Simulation summary

[BEEF-vdW on rescaled rev-vdW-DF2 geometries] O-atom adlayer on RuAl(100) (Al-terminated), O areal density 5.6 atoms nm⁻² (remark: the same calculation in rev-vdW-DF2 missed its lab check on pure metals): mean adsorption energy per O atom, O taken from gaseous H2O minus H2, negative if exothermic = -1.11 eV